Computed values

Task: estimate the DFT-HSE06 result for a two-dimensional crystal of GeBiInTe4 in R3m (2L).
Answer: computed electronic band gap 0.61 eV

Task: estimate the DFT-PBEsol result for a two-dimensional crystal of ordered TlCl0.5I0.5 in Amm2 (2L).
Answer: computed min. direct gap 1.615 eV

Q: What does HSE06@PBE give for a (100)-oriented surface of ordered Cd0.5Zn0.5O in Pmn21 (film thickness 10.2 Å)?
A: The computed electronic band gap is 2.16 eV.

Q: What does DFT-r2SCAN give for a neutral native sulfur interstitial in NbPtSSe3 in P3m1 (24-atom simulation cell, with respect to the elemental phases) (remark: doubtful: it includes the strain energy of another functional's geometry)?
A: The formation energy is 1.73 eV.

Task: estimate the DFT-PBE result for a (11-20)-oriented surface of ordered AlAs0.5Sb0.5 in R3m (film thickness 6.3 Å) (remark: doubtful: so small a gap may close between the k-points).
Answer: computed electronic band gap 0.02 eV

Task: estimate the revPBE result for a (010)-oriented surface of Si4C3Ge in Cm (film thickness 4.8 Å) (remark: doubtful: it includes the strain energy of another functional's geometry).
Answer: surface energy 1.21 J/m2

Measurements on Sb2Te3 (R-3m) find a work function of 4.45 eV (bulk material value).
Task: estimate the DFT-PBEsol result for the (100) surface of Sb2Te3 in Immm (6.5 Å film).
Answer: work function φ 4.70 eV

Task: estimate the DFT-PBE result for a (100)-oriented surface of ordered MnSi0.5Ge0.5 in P21 (film thickness 9.2 Å).
Answer: avg. NN distance rNN 2.372 Å, geometric slab thickness excluding atomic radii 8.028 Å and separation of the closest pair of atoms 2.322 Å

Task: estimate the r²SCAN+D3(BJ) result for a two-dimensional crystal of Td-tungsten(IV) telluride (1-layer slab).
Answer: energy of cleavage 0.42 J/m2

Task: estimate the DFT-PBEsol result for Ta3Mo3N4 in P4mm.
Answer: cell volume per atom 11.4 Å^3/atom

Task: estimate the revPBE+D3(BJ) result for Au2Cu2In3Sn in P3m1.
Answer: electronic DOS in a window of about ±0.4 eV centered on the Fermi energy 0.388 states/eV per atom

Task: estimate the DFT-r2SCAN result for Ti5CN4 in C2/m.
Answer: electronic DOS in a window of about ±0.4 eV centered on the Fermi energy 0.362 states/eV per atom

Q: What does DFT-PBEsol give for a neutral aluminum antisite on the copper site (site 2 of 2) in Cu3Al in P4/mmm (32-site supercell)?
A: The average nearest-neighbor outward relaxation at the defect site is 0.021 Å and the greatest distance moved by any host atom is 0.083 Å.

Task: estimate the DFT-PBE result for TaRe in Cmmm.
Answer: electronic DOS in a window of about ±0.4 eV centered on the Fermi energy 0.567 states/eV per atom

Q: What does PET-MAD-S 1.6+D3(BJ) (machine-learned potential) give for a two-dimensional crystal of ZnPS3 in C2/m (2L)?
A: The energy of cleavage is 0.33 J/m2.

Q: What does DFT-r2SCAN give for ZrWC2 in P-6m2?
A: The C33 is 642.1 GPa, the C44 is 109.3 GPa, the VRH Poisson's ratio is 0.279, the polycrystalline longitudinal sound velocity is 6.854 km/s, the transverse elastic wave velocity in the polycrystal is 3.797 km/s and the θD^el is 559.6 K.

Task: estimate the DFT-PBE result for a two-dimensional crystal of ZrSn2Se5S.
Answer: electron affinity 5.46 eV

Q: What does DFT-PBEsol give for the (010) surface of Si3CSn2 in Imm2 (5.9 Å film)?
A: The electronic DOS in a window of about ±0.2 eV centered on the Fermi energy is 0.742 states/eV per atom.

Task: estimate the DFT-PBEsol result for the (11-20) surface of Ti2SeS in P-6m2 (9.8 Å film).
Answer: surface energy 1.31 J/m2

Q: What does DFT-PBE give for a (110)-oriented surface of zircon-type ZrSiO4 (film thickness 9.3 Å) (remark: doubtful: it includes the strain energy of another functional's geometry)?
A: The surface energy is 1.04 J/m2.

Q: What does rigid-ion Morse (force field) give for Ni4SiGeO8 in F-43m?
A: The cell volume per atom is 9.8 Å^3/atom.

Task: estimate the DFT-r2SCAN result for substitutional nitrogen on the oxygen site in rutile iridium(IV) oxide (1 out of 16).
Answer: electronic DOS in a window of about ±0.4 eV centered on the Fermi energy 0.447 states/eV per atom

Task: estimate the DFT-PBE result for InBPSb in R3m (remark: doubtful).
Answer: computed largest energy gap near the Fermi level 0.498 eV and computed E_gap (HOMO-LUMO) 0.498 eV

Task: estimate the PET-MAD-S 1.6 (machine-learned potential) result for Na3AsS4 in I-43m.
Answer: cell volume per atom 21.9 Å^3/atom

Task: estimate the DFT-r2SCAN result for Ga4AlAs4Sb in Cm.
Answer: CBM effective mass 0.06 mₑ

Task: estimate the DFT-PBEsol result for Zn4ZrSb2As2 in P4/mmm (remark: doubtful: the k-mesh, or the interpolation on it, may be too coarse).
Answer: unit-cell edge length a 3.933 Å and unit-cell parameter c 12.67 Å

Task: estimate the MACE-MPA-0 (machine-learned potential) result for zircon-type ScAsO4 in I41/amd.
Answer: cell volume per atom 12.1 Å^3/atom

Task: estimate the MS2 result for a neutral Si vacancy in Ni2Si in Pnma (24-atom cell).
Answer: electronic DOS in a window of about ±0.4 eV centered on the Fermi energy 0.474 states/eV per atom

Task: estimate the DFT-HSE06 result for ScGaS3 in P3m1.
Answer: computed electronic band gap 2.33 eV

Task: estimate the DFT-PBE result for Sn2Si3C2Ge3 in P1.
Answer: electronic DOS in a window of about ±0.4 eV centered on the Fermi energy 0.120 states/eV per atom

Q: What does DFT (LDA) give for HgGeO3 in R32?
A: The electronic DOS in a window of about ±0.4 eV centered on the Fermi energy is 0.037 states/eV per atom.

Task: estimate the MACE-MPA-0 (machine-learned potential) result for a (100)-oriented surface of zinc metasilicate in C2/m (film thickness 5.9 Å).
Answer: surface energy -0.44 J/m2